First-principles data

- C at an interstitial site near the interface between (1-100)-oriented 4H-SiC and its SiO₂ overlayer, 0.1 Å into the amorphous SiO2 from interface 1, bonded to 1 C + 1 O + 1 Si at charge +2, bonded to 1 C + 3 Si at charge -2: TASK (remark: one site in one model; includes a wider rearrangement of the stack; the same calculation in HSE06 missed its lab check) E(+2/0) − EV in terms of the 4H-SiC valence band edge 0.45 eV, E(0/-1) − EV in terms of the 4H-SiC valence band edge 2.58 eV